Computed values

r²SCAN gives Tl2CuPdCl6 (I4/mmm) a states at Fermi level with spin-orbit coupling of 0.15 per eV per atom. r2SCAN+rVV10 shifted to the HSE06 gap predicts that Rb6MgCl8 (Fm-3m) has a refractive index at long wavelengths of 1.53, an electronic permittivity of 2.33, a refractive index at 589 nm of 1.54, a Abbe number of 51, an onset of direct absorption at 1 per μm of 6.00 eV and a calculated onset above band gap of 0.11 eV. r2SCAN+rVV10 gives rubidium sodium rhodium chloride (RbNaRhCl6) (P312, #149) an energy above hull of 99 meV/atom, a cohesive energy of 3.10 eV/atom and a density of 2.64 g/cm³. r2SCAN+rVV10 gives rubidium potassium silver oxide (RbK2AgO) (P4/mmm, #123) an electron density of states mass of 0.44 m_e, an effective density of conduction states at 300 K of 7.4e+18 per cm³, a distance to the next conduction band of 2.01 eV, a hole mass of 1.7 m_e, a hole density of states mass of 4.3 m_e and an effective density of valence states at 300 K of 2.3e+20 per cm³.